When ZrWMo2S8 in P-6m2 is calculated with GFN1-xTB (tight binding) (remark: doubtful: it relaxed to a cell whose proportions differ from the given one's by over 8%), the average volume per atom is 18.4 Å3/atom.

We ran HSE06 on the rubidium zinc tin telluride Rb₂ZnSnTe₄ in I-42m and found that its calculated smallest direct gap is 1.927 eV and its directional harmonic mean hole mass ⟨1/m_h*⟩⁻¹ is 0.681 m_e.

We ran PET-OMAD-S (machine-learned potential) on Ag₂Au₆GeSb in C2 and found that its frequency of the lowest Γ-point optical mode (negative values denote imaginary frequencies) is 30.74 cm⁻¹.

We ran revPBE0 on TeAsI in C2 and found that its calculated bandgap energy is 1.68 eV.